## Ba6Sb3P (space group P21/c)
r2SCAN+rVV10 results
distance to the next valence band: 0.00 eV

## Li4SeO5 (space group C2/c)
r²SCAN results
nearest neighbours (Se–O): 1.71 Å
nearest neighbours (Li–O): 1.93 Å

## Nb2GaSb3 (space group P-4m2)
r²SCAN results
interband ε2 (3 eV): 24
interband ε2 (5 eV): 18

## HfCoSn (space group F-43m)
r²SCAN results
nearest neighbours (Co–Sn): 2.65 Å
nearest neighbours (Hf–Co): 2.65 Å